First-principles data

| crystal | space group | method | E_form [eV/atom] |
|---|---|---|---|
| chalcopyrite AgInS₂ | #122 | r²SCAN | -0.58 |